DFT results

Pca2_1 ZrO₂ (100) slab in vacuum (6 cation layers), polarization axis c, 1×2 in-plane supercell, no surface passivation, 2 Zr replaced by In plus 1 O vacancy per 51 Å², substitution one cation layer below the outermost
functional: r²SCAN+rVV10
remark: not checked against measurements
solution energy per In from bixbyite-type (C-type) In₂O₃, precipitating monoclinic ZrO₂: 0.703 eV per In
doping-induced change in the vacuum level difference (dopant-side surface minus opposite surface): 0.17 eV